DFT results

formula  system  functional  remark  bond length d(Si-O) [angstrom]  bond distance R(Si–Si) [angstrom]  bond length d(Si-Ge) [angstrom]  d(Si–Cl_ads) [angstrom]
Si0.5Ge0.5(100), with OH on each dimer's Si and H on its Ge, on alternate sides of the row  surface Si atom (bonded to O, Si and Ge, and to Cl of the adsorbate; 1.5 Å below the adsorbate-free surface's top heavy atom) beside reacted Cl2 (split into Cl (on Ge) and Cl (on Si)), coverage 0.82 per nm²  r2SCAN+rVV10  one random arrangement of the alloy; other products may be lower  1.65  2.35  2.38  2.08